DFT results

formula  symmetry  theory  result
IrPtSn<sub>4</sub>  P4/mmm  r²SCAN  nearest-neighbour bond length d(Ir–Sn) 2.76 angstrom; nearest-neighbour bond length d(Pt–Sn) 2.79 angstrom
Pd<sub>6</sub>Ge<sub>2</sub>P  P-62m  r²SCAN  nearest-neighbour bond length d(Pd–P) 2.44 angstrom; nearest-neighbour bond length d(Pd–Ge) 2.50 angstrom